Calculated properties

| Compound | Symmetry | System | Method | Remark | Result |
|---|---|---|---|---|---|
| (010) Nb2Sc2F13 surface | P-1, no. 2 | - | r2SCAN | - | surface energy per unit area 0.68 J/m^2 |
| FeRbO3 | Pnma, no. 62 | - | r2SCAN+U | - | average volume per atom 17.3 Å³ per atom |
| Mo3Ca2O8 | R-3m, no. 166 | ion: Cu, by: interstitial, directions: 1 | a learned potential (on structures that it relaxed and DFT didn't) | - | copper interstitial migration energy along the most favorable pathway (machine-learning potential) 3.02 eV |
| Mg2Bi2Ca2O9 | P-3c1, no. 165 | - | PBEsol | - | mass density 5.85 g/cm³; ΔE vs. competing phases 23 meV atom⁻¹ |
| TaHS2 | R3m, no. 160 | - | r2SCAN+rVV10 | - | mass density 6.74 g/cm³; ΔE vs. competing phases -105 meV atom⁻¹; cohesive energy 5.22 eV per atom |
| Lu2MnCo5B2 | P4/mbm | - | r2SCAN | - | bulk modulus B0 157 GPa |
| Pd3RhCsTe2 | Amm2, no. 38 | - | r2SCAN | - | modulus of elasticity in shear 20 GPa; E-modulus 51 GPa |
| cesium trifluorostannate | R3m, no. 160 | - | r2SCAN | - | total (electronic + ionic) dielectric constant ε0 for screening of a point charge 13.1 |
| AlNiY | Pnma, no. 62 | - | PBEsol | - | average volume per atom 17.6 Å³ per atom |
| SrLi4K2Ge8Si16P24 | P4/m, no. 83 | - | r2SCAN | - | mass density 2.70 g/cm³; ΔE vs. competing phases 47 meV atom⁻¹; cohesive energy 3.88 eV per atom |
| WPd2 | I4/mmm | - | a calculation of the electrons' pair interaction (RPA screening on LDA's bands, with Morel-Anderson retardation) | - | Coulomb pseudopotential μ* for a phonon energy of 25 meV 0.13 |
| Cd7Ca8As6Se6 | Pm, no. 6 | - | r2SCAN | - | r2SCAN electronic dielectric constant 8.55 |
| (10-17) AcBaS2 surface | R-3m, no. 166 | - | r2SCAN | - | workfunction 2.27 eV |
| Sn5Ru8Ta3 | Cmmm, no. 65 | - | r2SCAN | - | average volume per atom 16.1 Å³ per atom |
| ZrSc2YbS6 | C2/m, no. 12 | - | r2SCAN+rVV10 | - | average volume per atom 22.4 Å³ per atom |
| La4Er2O9 | C2/m | interstitial H | r2SCAN, against HSE06's band edges | - | H⁺ interstitial formation energy at the top of the valence band (chemical potential from H2 gas) -2.02 eV |
| (01-16) Zr8Si2C7 surface | P-3m1, no. 164 | - | r2SCAN | - | workfunction 4.13 eV |
| (100) MgGeSb2 surface | I-42d, no. 122 | - | r2SCAN+rVV10 | may be polar | surface energy per unit area 0.76 J/m^2 |
| Ni2GeTe | P3m1, no. 156 | - | r2SCAN | - | bulk modulus B0 46 GPa |
| RbCuSiS3 | C2/c | - | r2SCAN+rVV10 | - | net magnetization 0.00 μ_B/atom |
| bismuth trisulfide | P-3c1, no. 165 | - | rev-vdW-DF2 | - | interlayer sliding barrier 0.59 meV Å⁻²; sliding energy barrier (higher value if there are two interlayer gaps) 0.59 meV Å⁻² |
| Cd21Se22S | P-1, no. 2 | - | HSE06 | - | average volume per atom 23.6 Å³ per atom |
| behierite (tantalum orthoborate) | - | - | the study of doping limits (r2SCAN, against HSE06's band edges) | - | EC − EF at the n-type doping limit -0.03 eV |
| LiTaMo3S8 | P63/mmc | - | r2SCAN | - | modulus of elasticity in shear 35 GPa; E-modulus 85 GPa |
| (110) defect pyrochlore TaCsTeO6 surface | Imma, no. 74 | - | r2SCAN | - | surface energy per unit area 1.23 J/m^2 |
| InLa3C24 | P-6m2, no. 187 | - | r2SCAN+rVV10 | the magnetic order is undecided | net magnetization 0.01 μ_B/atom |
| HfGeS | P4/nmm | - | r2SCAN+rVV10 | - | E_f -1.23 eV per atom |
| Co2Ge3SbO12 | Cmm2, no. 35 | - | r2SCAN+U | - | bulk modulus B0 233 GPa |
| La3NTe3 | Pnma, no. 62 | - | r2SCAN+rVV10 | - | E_f -1.88 eV per atom |
| Yb4Os7Ge6 | Im-3m | - | r2SCAN | - | E_f -0.34 eV per atom |
| CrTa3C4 | Pm-3m, no. 221 | - | PBEsol | - | mass density 12.69 g/cm³; ΔE vs. competing phases 106 meV atom⁻¹; density of states at the Fermi level 0.29 per eV per atom |
| TcZr7Pb8O24 | R3, no. 146 | - | r2SCAN | - | mass density 8.10 g/cm³; ΔE vs. competing phases 33 meV atom⁻¹; cohesive energy 5.96 eV per atom |